Calculated properties

compound & case & theory & remark & result \\
\hline
polar orthorhombic (space group No. 29) ZrO2 co-substituted with Y (6.25% of cation sites) and Ce (3.12% of cation sites) plus compensating O-site vacancies (1.56% of O sites) & stress-free, one quasi-random Zr29Y2CeO63 cell, uniform polarization reversal through the tetragonal structure & r2SCAN meta-GGA & not checked against measurements & barrier height for polarization switching 31.6 meV per formula unit; E_reversed − E_initial (dopants fixed in place) 22.5 meV per formula unit; Ps = ΔP/2 along the c axis 43.8 μC cm⁻² \\
wz-GaN:Mg,Hf with 8.33% Mg and 8.33% Hf as percentages of all cation sites & stress-free, one quasi-random Ga40Mg4Hf4N48 cell, lowest unconstrained path found for polarization reversal in 48 formula units & HSE06 on r²SCAN+rVV10 geometries & not checked against measurements & barrier height for polarization switching 93.4 meV per formula unit \\